Computed values

Calculations on SiH$_3$(ads) on clean W(110) (molecular adsorption, coverage 0.88 nm⁻²) with rev-vdW-DF2 (remark: partly dissociated, with a bond stretched by over 18%) yield a shortest Si(adsorbate)-W(surface) bond length of 2.50 angstrom.